the intermediate in the aqueous cleavage of the Si-N bond of Si(CH3)(OH)2-NHSiH3 (a cluster model of SiCN) by acid hydrolysis with H3O⁺, 3 further explicit waters, etchant at 1 mol/L, associative path; at this point: adduct by ωB97M-V/SMD//B3LYP-D4 -> Wiberg bond index (WBI) for the Si-N bond to the departing group 0.42, q_IAO(central Si) 1.75 e, leaving N atom charge (IAO) -0.93 e
the first intermediate in the aqueous cleavage of the Si-N bond of Si(NH2)F2-NH2 (a cluster model of silicon nitride) by OH⁻, 3 further explicit waters, etchant at 1 mol/L, associative path; at this point: adduct by ωB97M-V/SMD//B3LYP-D4 -> Wiberg bond index (WBI) for the Si-N bond to the departing group 0.72, q_IAO(central Si) 1.87 e, leaving N atom charge (IAO) -1.01 e, new-bond Si–O Wiberg index 0.69
fourth transition state in the aqueous cleavage of the Si-N bond of Si(NHSiH3)(NH2)2-NH2 (a cluster model of silicon nitride) by HF with H3O⁺, 3 further explicit waters, etchant at 1 mol/L, its parts already together, associative path; at this point: Si-F forms by ωB97M-V/SMD//B3LYP-D4 -> Wiberg bond index (WBI) for the Si-N bond to the departing group 0.48, q_IAO(central Si) 1.77 e, leaving N atom charge (IAO) -0.77 e, Wiberg bond order of the Si–F bond being formed 0.11
first transition state (TS1) for breaking the Si-N bond of the Si3N4 model cluster Si(NH₂)₃-NHSiH₃ with H₂F₃⁻(aq), 3 further explicit waters, etchant at 1 mol/L, associative path; at this point: Si-F forms by ωB97M-V/SMD//B3LYP-D4 -> Wiberg bond index (WBI) for the Si-N bond to the departing group 0.82, q_IAO(central Si) 1.75 e, leaving N atom charge (IAO) -1.17 e, Wiberg bond order of the Si–F bond being formed 0.16
second transition state in the aqueous cleavage of the Si-N bond of Si(NHSiH3)2F-NHSiH3 (a cluster model of silicon nitride) by F⁻ with NH4⁺, 3 further explicit waters, etchant at 1 mol/L, its parts already together, associative path; at this point: H transfer by ωB97M-V/SMD//B3LYP-D4 -> Wiberg bond index (WBI) for the Si-N bond to the departing group 0.58, q_IAO(central Si) 1.82 e, leaving N atom charge (IAO) -1.04 e
the ninth transition state in the aqueous cleavage of the Si-N bond of Si(NH2)2F-NHSiH3 (a cluster model of silicon nitride) by F⁻, 6 further explicit waters, etchant at 1 mol/L, associative path; at this point: Si-N breaks by ωB97M-V/SMD//B3LYP-D4 -> Wiberg bond index (WBI) for the Si-N bond to the departing group 0.14, q_IAO(central Si) 1.84 e, leaving N atom charge (IAO) -0.99 e
second transition state in the aqueous cleavage of the Si-N bond of Si(OSi(OH)3)(OH)2-NHSiH3 (a cluster model of nitride with silica on it) by water, 3 further explicit waters, in pure water, associative path; at this point: 2 H transfers by ωB97M-V/SMD//B3LYP-D4 -> Wiberg bond index (WBI) for the Si-N bond to the departing group 0.43, q_IAO(central Si) 1.86 e, leaving N atom charge (IAO) -0.94 e
second transition state in the aqueous cleavage of the Si-N bond of Si(NH2)2-NH in the ring Si(NH2)2NH(SiH2NH) (a cluster model of silicon nitride) by HF with H3O⁺, 3 further explicit waters, etchant at 1 mol/L, its parts already together, associative path; at this point: H transfer by ωB97M-V/SMD//B3LYP-D4 -> Wiberg bond index (WBI) for the Si-N bond to the departing group 0.61, q_IAO(central Si) 1.77 e, leaving N atom charge (IAO) -1.12 e
the second intermediate in the aqueous cleavage of the Si-N bond of Si(NH2)2F-NHSiH3 (a cluster model of silicon nitride) by H3PO4, 2 further explicit waters, etchant at 1 mol/L, associative path; at this point: adduct by ωB97M-V/SMD//B3LYP-D4 -> Wiberg bond index (WBI) for the Si-N bond to the departing group 0.82, q_IAO(central Si) 1.85 e, leaving N atom charge (IAO) -1.19 e, new-bond Si–O Wiberg index 0.66
first intermediate formed when aqueous H₃PO₄ cleaves the Si-N bond of the silicon nitride model cluster Si(NH₂)(OH)₂-NH₂, 3 further explicit waters, etchant at 1 mol/L, associative path; at this point: adduct by ωB97M-V/SMD//B3LYP-D4 -> Wiberg bond index (WBI) for the Si-N bond to the departing group 0.43, q_IAO(central Si) 1.81 e, leaving N atom charge (IAO) -0.77 e
the second transition state in the aqueous cleavage of the Si-N bond of Si(NH2)F2-NH2 (a cluster model of silicon nitride) by HF, 3 further explicit waters, etchant at 1 mol/L, associative path; at this point: 2 H transfers by ωB97M-V/SMD//B3LYP-D4 -> Wiberg bond index (WBI) for the Si-N bond to the departing group 0.84, q_IAO(central Si) 1.93 e, leaving N atom charge (IAO) -1.03 e
third transition state in the aqueous cleavage of the Si-N bond of Si(OH)3-NHSi(OH)3 (a cluster model of silicon nitride) by water, 3 further explicit waters, in pure water, associative path; at this point: Si-N breaks by ωB97M-V/SMD//B3LYP-D4 -> Wiberg bond index (WBI) for the Si-N bond to the departing group 0.21, q_IAO(central Si) 1.89 e, leaving N atom charge (IAO) -1.00 e
first intermediate formed when aqueous H₃PO₄ cleaves the Si-N bond of the silicon nitride model cluster Si(NH₂)₂(OH)-N(SiH₃)₂, 3 further explicit waters, etchant at 1 mol/L, associative path; at this point: adduct by ωB97M-V/SMD//B3LYP-D4 -> Wiberg bond index (WBI) for the Si-N bond to the departing group 0.70, q_IAO(central Si) 1.75 e, leaving N atom charge (IAO) -1.34 e
sixth transition state in the aqueous cleavage of the Si-N bond of Si(NHSiH3)2F-NHSiH3 (a cluster model of silicon nitride) by water (helped by H2SO4), 3 further explicit waters, etchant at 1 mol/L, its parts already together, associative path; at this point: Si-N breaks by ωB97M-V/SMD//B3LYP-D4 -> Wiberg bond index (WBI) for the Si-N bond to the departing group 0.15, q_IAO(central Si) 1.88 e, leaving N atom charge (IAO) -1.00 e
sixth intermediate in the aqueous cleavage of the Si-N bond of Si(NH2)3-N(SiH3)2 (a cluster model of silicon nitride) by water (helped by NH4⁺), 3 further explicit waters, etchant at 1 mol/L, associative path; at this point: adduct by ωB97M-V/SMD//B3LYP-D4 -> Wiberg bond index (WBI) for the Si-N bond to the departing group 0.39, q_IAO(central Si) 1.72 e, leaving N atom charge (IAO) -1.08 e
first transition state in the aqueous cleavage of the Si-N bond of SiH(OH)2-NHSiH3 (a cluster model of silicon nitride) by acid hydrolysis with H3O⁺, 3 further explicit waters, etchant at 1 mol/L, associative path; at this point: Si-O forms by ωB97M-V/SMD//B3LYP-D4 (remark: the vibrations don't confirm a saddle) -> Wiberg bond index (WBI) for the Si-N bond to the departing group 0.50, q_IAO(central Si) 1.62 e, leaving N atom charge (IAO) -0.94 e, Wiberg bond order of the Si–O bond being formed 0.15
second transition state of HF-aided water attack on the silicon nitride model cluster Si(NHSiH₃)₃-NH₂ in aqueous solution (Si–N cleavage pathway), 3 further explicit waters, etchant at 1 mol/L, associative path; at this point: Si-N breaks by ωB97M-V/SMD//B3LYP-D4 -> Wiberg bond index (WBI) for the Si-N bond to the departing group 0.20, q_IAO(central Si) 1.74 e, leaving N atom charge (IAO) -0.81 e
second transition state in the aqueous cleavage of the Si-N bond of Si(OH)2F-NHSiH3 (a cluster model of silicon nitride) by F⁻, 3 further explicit waters, etchant at 1 mol/L, associative path; at this point: H transfer by ωB97M-V/SMD//B3LYP-D4 -> Wiberg bond index (WBI) for the Si-N bond to the departing group 0.50, q_IAO(central Si) 1.93 e, leaving N atom charge (IAO) -1.05 e
first transition state in the aqueous cleavage of the Si-N bond of Si(OH)3-NH2 (a cluster model of silicon nitride) by F⁻ with NH4⁺, 3 further explicit waters, etchant at 1 mol/L, its parts already together, associative path; at this point: Si-F forms and H transfer by ωB97M-V/SMD//B3LYP-D4 -> Wiberg bond index (WBI) for the Si-N bond to the departing group 0.46, q_IAO(central Si) 1.85 e, leaving N atom charge (IAO) -0.78 e, Wiberg bond order of the Si–F bond being formed 0.19
first transition state in the aqueous cleavage of the Si-N bond of Si(NH2)3-NHSiH3 (a cluster model of silicon nitride) by OH⁻ with N(CH3)4⁺, 3 further explicit waters, etchant at 1 mol/L, its parts already together, associative path; at this point: Si-O forms by ωB97M-V/SMD//B3LYP-D4 -> Wiberg bond index (WBI) for the Si-N bond to the departing group 0.76, q_IAO(central Si) 1.72 e, leaving N atom charge (IAO) -1.18 e, Wiberg bond order of the Si–O bond being formed 0.12
the first intermediate in the aqueous cleavage of the Si-N bond of Si(NH2)F2-NH2 (a cluster model of silicon nitride) by HF2⁻, 3 further explicit waters, etchant at 1 mol/L, associative path; at this point: adduct by ωB97M-V/SMD//B3LYP-D4 -> Wiberg bond index (WBI) for the Si-N bond to the departing group 0.77, q_IAO(central Si) 1.93 e, leaving N atom charge (IAO) -1.01 e
the second transition state in the aqueous cleavage of the Si-N bond of Si(NH2)3-NH2 (a cluster model of silicon nitride) by water (helped by NH3), 3 further explicit waters, etchant at 1 mol/L, associative path; at this point: H transfer by ωB97M-V/SMD//B3LYP-D4 -> Wiberg bond index (WBI) for the Si-N bond to the departing group 0.59, q_IAO(central Si) 1.71 e, leaving N atom charge (IAO) -0.99 e
fourth transition state in the aqueous cleavage of the Si-N bond of Si(NH2)2F-NHSiH3 (a cluster model of silicon nitride) by H3PO4, 4 further explicit waters, etchant at 1 mol/L, associative path; at this point: H transfer by ωB97M-V/SMD//B3LYP-D4 -> Wiberg bond index (WBI) for the Si-N bond to the departing group 0.67, q_IAO(central Si) 1.80 e, leaving N atom charge (IAO) -1.20 e
TS3 (Si–N hydrolysis assisted by H₃PO₄, Si nitride model cluster Si(NHSiH₃)₂(OH)-NHSiH₃, aqueous phase), 3 further explicit waters, etchant at 1 mol/L, associative path; at this point: Si-O forms by ωB97M-V/SMD//B3LYP-D4 -> Wiberg bond index (WBI) for the Si-N bond to the departing group 0.51, q_IAO(central Si) 1.75 e, leaving N atom charge (IAO) -0.94 e, Wiberg bond order of the Si–O bond being formed 0.07
the intermediate in the aqueous cleavage of the Si-N bond of Si(NHSiH3)3-NH2 (a cluster model of silicon nitride) by HF with acetic acid, 3 further explicit waters, etchant at 1 mol/L, its parts already together, associative path; at this point: adduct by ωB97M-V/SMD//B3LYP-D4 -> Wiberg bond index (WBI) for the Si-N bond to the departing group 0.46, q_IAO(central Si) 1.74 e, leaving N atom charge (IAO) -0.77 e, new-bond Si–F Wiberg index 0.43
fourth transition state in the aqueous cleavage of the Si-N bond of Si(NH2)3-NHSiF3 (a cluster model of silicon nitride) by HF with H3O⁺, 3 further explicit waters, etchant at 1 mol/L, its parts already together, associative path; at this point: Si-F forms by ωB97M-V/SMD//B3LYP-D4 -> Wiberg bond index (WBI) for the Si-N bond to the departing group 0.73, q_IAO(central Si) 1.78 e, leaving N atom charge (IAO) -1.21 e, Wiberg bond order of the Si–F bond being formed 0.09
second intermediate in the aqueous cleavage of the Si-N bond of SiF3-NHSiH3 (a cluster model of silicon nitride) by water, 3 further explicit waters, in pure water, associative path; at this point: adduct by ωB97M-V/SMD//B3LYP-D4 -> Wiberg bond index (WBI) for the Si-N bond to the departing group 0.73, q_IAO(central Si) 1.96 e, leaving N atom charge (IAO) -1.19 e, new-bond Si–O Wiberg index 0.66
the third transition state in the aqueous cleavage of the Si-N bond of SiF3-N(SiH3)2 (a cluster model of silicon nitride) by water (helped by H2SO4), 3 further explicit waters, etchant at 1 mol/L, its parts already together, associative path; at this point: Si-O forms by ωB97M-V/SMD//B3LYP-D4 -> Wiberg bond index (WBI) for the Si-N bond to the departing group 0.46, q_IAO(central Si) 1.99 e, leaving N atom charge (IAO) -1.09 e, Wiberg bond order of the Si–O bond being formed 0.05
intermediate in the aqueous cleavage of the Si-N bond of Si(CH3)(OH)2-NHSiH3 (a cluster model of SiCN) by water (helped by H3PO4), 3 further explicit waters, etchant at 1 mol/L, associative path; at this point: adduct by ωB97M-V/SMD//B3LYP-D4 -> Wiberg bond index (WBI) for the Si-N bond to the departing group 0.40, q_IAO(central Si) 1.75 e, leaving N atom charge (IAO) -0.93 e
first intermediate in the aqueous cleavage of the Si-N bond of Si(OH)2-NH in the ring Si(OH)2NH(SiH2NH)3 (a cluster model of silicon nitride) by HF2⁻, 3 further explicit waters, etchant at 1 mol/L, associative path; at this point: adduct by ωB97M-V/SMD//B3LYP-D4 -> Wiberg bond index (WBI) for the Si-N bond to the departing group 0.74, q_IAO(central Si) 1.80 e, leaving N atom charge (IAO) -1.18 e, new-bond Si–F Wiberg index 0.38
the second intermediate in the aqueous cleavage of the Si-N bond of Si(CH3)(NH2)2-NHSiH3 (a cluster model of SiCN) by HF with H3O⁺, 3 further explicit waters, etchant at 1 mol/L, its parts already together, associative path; at this point: adduct by ωB97M-V/SMD//B3LYP-D4 -> Wiberg bond index (WBI) for the Si-N bond to the departing group 0.71, q_IAO(central Si) 1.70 e, leaving N atom charge (IAO) -1.14 e, new-bond Si–F Wiberg index 0.44
second transition state in the aqueous cleavage of the Si-N bond of SiH2(NH2)-NHSiH3 (a cluster model of hydrogen-rich nitride or polysilazane) by water (helped by H3PO4), 3 further explicit waters, etchant at 1 mol/L, associative path; at this point: 2 H transfers by ωB97M-V/SMD//B3LYP-D4 -> Wiberg bond index (WBI) for the Si-N bond to the departing group 0.67, q_IAO(central Si) 1.24 e, leaving N atom charge (IAO) -1.07 e